| Compound | Symmetry | Method | Formation energy per atom [eV atom⁻¹] |
|---|---|---|---|
| monoclinic Li3TaO4 (lithium orthotantalate) | C2/m, #12 | SevenNet-l3i5 (machine-learned potential) | -2.45 |
| orthorhombic PdCu5 | Cmmm, #65 | r²SCAN | -0.07 |
| tetragonal Cs2MnCl4Br2 | I4/mmm, #139 | r²SCAN | -1.71 |
| tetragonal MgZrRuAg | P4mm, #99 | LDA | -0.27 |